ordered LaGe$_{0.25}$Si$_{0.75}$ (Cm, #8)
functional: r²SCAN
average volume per atom: 26.1 Å³ per atom

H8 K1 N4 Yb1 (C2/c, #15)
functional: r²SCAN
average volume per atom: 10.7 Å³ per atom